formula	case	method	remark	result
gaseous HfF2(NH3)	name: amminedifluorohafnium	G0W0@ωB97X-D3(BJ)//ωB97X-D3(BJ)	not checked against measurements; the spin-orbit correction may lower a closed shell slightly too much	IE of occupied level 7, numbered from the top with degenerate levels merged 18.8 eV; IE of occupied level 8, numbered from the top with degenerate levels merged 29.9 eV; IE of occupied level 9, numbered from the top with degenerate levels merged 34.6 eV
gaseous SeH(NHtBu)	name: (tert-butylamido)hydridoselenium	G0W0@ωB97X-D3(BJ)//ωB97X-D3(BJ)	-	IE of occupied level 7, numbered from the top with degenerate levels merged 13.6 eV; IE of occupied level 8, numbered from the top with degenerate levels merged 14.1 eV; IE of occupied level 9, numbered from the top with degenerate levels merged 14.9 eV; IE of occupied level 10, numbered from the top with degenerate levels merged 15.4 eV; IE of occupied level 11, numbered from the top with degenerate levels merged 15.7 eV; IE of occupied level 12, numbered from the top with degenerate levels merged 16.3 eV
gaseous HfCl3(NMe2)	name: trichloro(dimethylamido)hafnium	G0W0@ωB97X-D3(BJ)//ωB97X-D3(BJ)	not checked against measurements	IE of occupied level 7, numbered from the top with degenerate levels merged 12.6 eV; IE of occupied level 8, numbered from the top with degenerate levels merged 12.9 eV; IE of occupied level 9, numbered from the top with degenerate levels merged 13.6 eV; IE of occupied level 10, numbered from the top with degenerate levels merged 14.0 eV; IE of occupied level 11, numbered from the top with degenerate levels merged 14.6 eV; IE of occupied level 12, numbered from the top with degenerate levels merged 15.9 eV
gaseous ZrOCl2	name: dichlorooxozirconium	G0W0@ωB97X-D3(BJ)//ωB97X-D3(BJ)	not checked against measurements	IE of occupied level 7, numbered from the top with degenerate levels merged 24.5 eV; IE of occupied level 8, numbered from the top with degenerate levels merged 26.8 eV; IE of occupied level 9, numbered from the top with degenerate levels merged 38.9 eV
gaseous MoO2ClBr	name: bromochlorodioxomolybdenum	G0W0@ωB97X-D3(BJ)//ωB97X-D3(BJ)	not checked against measurements	IE of occupied level 7, numbered from the top with degenerate levels merged 14.4 eV; IE of occupied level 8, numbered from the top with degenerate levels merged 14.9 eV; IE of occupied level 9, numbered from the top with degenerate levels merged 15.0 eV; IE of occupied level 10, numbered from the top with degenerate levels merged 15.4 eV; IE of occupied level 11, numbered from the top with degenerate levels merged 15.7 eV; IE of occupied level 12, numbered from the top with degenerate levels merged 24.8 eV
gaseous ZrClBr3	name: tribromochlorozirconium	G0W0@ωB97X-D3(BJ)//ωB97X-D3(BJ)	not checked against measurements	IE of occupied level 7, numbered from the top with degenerate levels merged 23.9 eV; IE of occupied level 8, numbered from the top with degenerate levels merged 24.8 eV; IE of occupied level 9, numbered from the top with degenerate levels merged 38.8 eV
gaseous TiClBr2	name: dibromochlorotitanium	G0W0@ωB97X-D3(BJ)//ωB97X-D3(BJ)	not checked against measurements	IE of occupied level 7, numbered from the top with degenerate levels merged 12.5 eV; IE of occupied level 8, numbered from the top with degenerate levels merged 12.6 eV; IE of occupied level 9, numbered from the top with degenerate levels merged 12.6 eV; IE of occupied level 10, numbered from the top with degenerate levels merged 12.7 eV; IE of occupied level 11, numbered from the top with degenerate levels merged 13.6 eV; IE of occupied level 12, numbered from the top with degenerate levels merged 13.6 eV
gaseous MeSO3H	name: methanesulfonic acid	G0W0@ωB97X-D3(BJ)//ωB97X-D3(BJ)	-	IE of occupied level 7, numbered from the top with degenerate levels merged 16.3 eV; IE of occupied level 8, numbered from the top with degenerate levels merged 17.1 eV; IE of occupied level 9, numbered from the top with degenerate levels merged 17.5 eV; IE of occupied level 10, numbered from the top with degenerate levels merged 18.7 eV
gaseous AuMe3(PMe3)	name: trimethyl(trimethylphosphine)gold	G0W0@ωB97X-D3(BJ)//ωB97X-D3(BJ)	not checked against measurements	IE of occupied level 7, numbered from the top with degenerate levels merged 12.6 eV; IE of occupied level 8, numbered from the top with degenerate levels merged 12.7 eV; IE of occupied level 9, numbered from the top with degenerate levels merged 13.1 eV; IE of occupied level 10, numbered from the top with degenerate levels merged 13.2 eV; IE of occupied level 11, numbered from the top with degenerate levels merged 14.0 eV; IE of occupied level 12, numbered from the top with degenerate levels merged 14.4 eV
gaseous GeH2I2	name: diiodogermane	G0W0@ωB97X-D3(BJ)//ωB97X-D3(BJ)	-	IE of occupied level 7, numbered from the top with degenerate levels merged 18.1 eV
gaseous Cd(OH)	name: hydroxocadmium	G0W0@ωB97X-D3(BJ)//ωB97X-D3(BJ)	not checked against measurements	IE of occupied level 7, numbered from the top with degenerate levels merged 18.4 eV; IE of occupied level 8, numbered from the top with degenerate levels merged 28.6 eV
gaseous BMe(PH3)	name: methyl(phosphine)boron	G0W0@ωB97X-D3(BJ)//ωB97X-D3(BJ)	not checked against measurements; a ground state's spin is unsure	IE of occupied level 7, numbered from the top with degenerate levels merged 14.2 eV; IE of occupied level 8, numbered from the top with degenerate levels merged 14.6 eV; IE of occupied level 9, numbered from the top with degenerate levels merged 14.7 eV; IE of occupied level 10, numbered from the top with degenerate levels merged 14.9 eV; IE of occupied level 11, numbered from the top with degenerate levels merged 15.9 eV; IE of occupied level 12, numbered from the top with degenerate levels merged 22.0 eV
gaseous GaMe(NMe2)	name: (dimethylamido)(methyl)gallium	G0W0@ωB97X-D3(BJ)//ωB97X-D3(BJ)	not checked against measurements	IE of occupied level 7, numbered from the top with degenerate levels merged 13.3 eV; IE of occupied level 8, numbered from the top with degenerate levels merged 13.7 eV; IE of occupied level 9, numbered from the top with degenerate levels merged 14.0 eV; IE of occupied level 10, numbered from the top with degenerate levels merged 14.9 eV; IE of occupied level 11, numbered from the top with degenerate levels merged 15.3 eV; IE of occupied level 12, numbered from the top with degenerate levels merged 16.0 eV
gaseous GeMeCl3	name: trichloro(methyl)germane	G0W0@ωB97X-D3(BJ)//ωB97X-D3(BJ)	not checked against measurements	IE of occupied level 7, numbered from the top with degenerate levels merged 23.7 eV; IE of occupied level 8, numbered from the top with degenerate levels merged 25.0 eV; IE of occupied level 9, numbered from the top with degenerate levels merged 26.4 eV
gaseous YMeCl2	name: dichloro(methyl)yttrium	G0W0@ωB97X-D3(BJ)//ωB97X-D3(BJ)	not checked against measurements	IE of occupied level 7, numbered from the top with degenerate levels merged 21.5 eV; IE of occupied level 8, numbered from the top with degenerate levels merged 23.9 eV; IE of occupied level 9, numbered from the top with degenerate levels merged 33.6 eV
gaseous NbF4(NHtBu)	name: (tert-butylamido)tetrafluoroniobium	G0W0@ωB97X-D3(BJ)//ωB97X-D3(BJ)	not checked against measurements	IE of occupied level 7, numbered from the top with degenerate levels merged 14.2 eV; IE of occupied level 8, numbered from the top with degenerate levels merged 14.4 eV; IE of occupied level 9, numbered from the top with degenerate levels merged 14.7 eV; IE of occupied level 10, numbered from the top with degenerate levels merged 14.7 eV; IE of occupied level 11, numbered from the top with degenerate levels merged 15.0 eV; IE of occupied level 12, numbered from the top with degenerate levels merged 15.1 eV